DFT results

Task: estimate the DFT (r2SCAN) result for AgCd2GaS4 [Pmn21].
Answer: mass per unit volume 4.69 g cm⁻³, energy relative to competing phases -1 meV per atom and cohesion energy 3.18 eV atom⁻¹
As measured, it has a density of 4.7557 g/cm³ (orthorhombic, X-ray density).